Computed values

Formula & Space group & Theory & Remark & Energy relative to the ordered Amm2 structure [meV/atom] \\
\hline
Zr$_{2}$BaSrO$_{6}$ & Fm$\bar{3}$m & PBE0 & doubtful: it includes the strain energy of another functional's geometry & 3.327 \\